{"formula": "KRh2P2", "sg": "I4/mmm, No. 139", "xc": "PBEsol+DMFT", "largest lasting moment of a d shell in the paramagnet [μB]": 0.043, "largest instantaneous moment of a d shell [μB]": 1.216, "mass enhancement of the quasiparticles": 1.052}
{"formula": "CoGa", "sg": "R-3m, No. 166", "xc": "PBEsol+DMFT", "largest lasting moment of a d shell in the paramagnet [μB]": 0.205, "largest instantaneous moment of a d shell [μB]": 1.370, "mass enhancement of the quasiparticles": 1.491}
{"formula": "HfMoSe2Te2", "sg": "P-3m1, No. 164", "case": "constrained to the HfZrSe2Te2 lattice", "xc": "PBEsol+DMFT", "largest lasting moment of a d shell in the paramagnet [μB]": 0.671, "largest instantaneous moment of a d shell [μB]": 2.026, "mass enhancement of the quasiparticles": 1.598}
{"formula": "Ti2CuAl3", "sg": "R-3m, No. 166", "case": "under biaxial strain of +2.25% in the (11-20) plane, other dimensions fixed", "xc": "PBEsol+DMFT", "largest lasting moment of a d shell in the paramagnet [μB]": 0.413, "largest instantaneous moment of a d shell [μB]": 1.694, "mass enhancement of the quasiparticles": 1.327}
{"formula": "Zr2NbB6", "sg": "P6/mmm, No. 191", "xc": "PBEsol+DMFT", "largest lasting moment of a d shell in the paramagnet [μB]": 0.088, "largest instantaneous moment of a d shell [μB]": 1.674, "mass enhancement of the quasiparticles": 1.028}
{"formula": "D022-Mn3Ga", "xc": "PBEsol+DMFT", "largest lasting moment of a d shell in the paramagnet [μB]": 2.940, "largest instantaneous moment of a d shell [μB]": 3.271}
{"formula": "TiMnTe4", "sg": "P-3m1, No. 164", "case": "under an applied pressure of 0.5 GPa", "xc": "PBEsol+DMFT", "largest lasting moment of a d shell in the paramagnet [μB]": 3.060, "largest instantaneous moment of a d shell [μB]": 3.300}
{"formula": "WMnO4", "sg": "Cmmm, No. 65", "xc": "PBEsol+DMFT", "largest lasting moment of a d shell in the paramagnet [μB]": 4.482, "largest instantaneous moment of a d shell [μB]": 4.544}
{"formula": "Ti2WIn", "sg": "P4/mmm, No. 123", "xc": "PBEsol+DMFT", "largest lasting moment of a d shell in the paramagnet [μB]": 0.086, "largest instantaneous moment of a d shell [μB]": 1.612, "mass enhancement of the quasiparticles": 1.119}
{"formula": "CaZrTiPt2", "sg": "I-4m2, No. 119", "xc": "PBEsol+DMFT", "largest lasting moment of a d shell in the paramagnet [μB]": 0.150, "largest instantaneous moment of a d shell [μB]": 1.640, "mass enhancement of the quasiparticles": 1.086}
{"formula": "MoIr2CuAl4", "sg": "P4mm, No. 99", "xc": "PBEsol+DMFT", "largest lasting moment of a d shell in the paramagnet [μB]": 0.492, "largest instantaneous moment of a d shell [μB]": 1.823, "mass enhancement of the quasiparticles": 1.287}
{"formula": "ruthenium", "case": "uniaxially strained by -2% along [1-100]", "xc": "PBEsol+DMFT", "largest lasting moment of a d shell in the paramagnet [μB]": 0.067, "largest instantaneous moment of a d shell [μB]": 1.580, "mass enhancement of the quasiparticles": 1.178}
{"formula": "Ta3W2Co", "sg": "P4/mmm, No. 123", "xc": "PBEsol+DMFT", "largest lasting moment of a d shell in the paramagnet [μB]": 0.419, "largest instantaneous moment of a d shell [μB]": 1.524, "mass enhancement of the quasiparticles": 1.233}
{"formula": "Rh3Al5", "sg": "Fmm2", "xc": "PBEsol+DMFT", "largest lasting moment of a d shell in the paramagnet [μB]": 0.041, "largest instantaneous moment of a d shell [μB]": 1.123, "mass enhancement of the quasiparticles": 1.052}
{"formula": "BaSr3Ni4Si4", "sg": "I4mm", "xc": "PBEsol+DMFT", "largest lasting moment of a d shell in the paramagnet [μB]": 0.023, "largest instantaneous moment of a d shell [μB]": 0.946, "mass enhancement of the quasiparticles": 1.077}
{"formula": "full-Heusler TaFe2Al", "sg": "Fm-3m", "case": "at 16 GPa", "xc": "PBEsol+DMFT", "largest lasting moment of a d shell in the paramagnet [μB]": 0.000, "largest instantaneous moment of a d shell [μB]": 1.583}